DFT results

Within LAK on r²SCAN geometries, an O atom (neighbours Ga at 1.86 Å (which has 4 O), Zn at 1.95 Å (4 O), Zn at 2.06 Å (4 O), Ga at 2.20 Å (4 O); 2.41 Å from the defect) at interstitial H (charge -1; as H on metal; nearest metals Ga at 1.6 Å, Zn at 2.3 Å, Zn at 2.5 Å, In at 3.1 Å and Ga at 3.1 Å) in amorphous InGaZnO₄ quenched at 270 K/ps (remark: such values missed their lab check; a learned potential made the glass; usually not the lowest form at this charge) is found to have a quadrupole coupling C_Q of ¹⁷O of -3.70 MHz and a field-gradient asymmetry η of 0.50.